Computed values

* Sr₆SnO₈ (Fm3̄m): r2SCAN average volume per atom 17.3 Å3/atom